Within r2SCAN, an ordered InP₀.₅As₀.₅(110) slab (P4/mmm) (8.3 Å thin film) is found to have a mean density of states in a window of roughly ±0.2 eV centred on E_F of 0.611 states/eV per atom.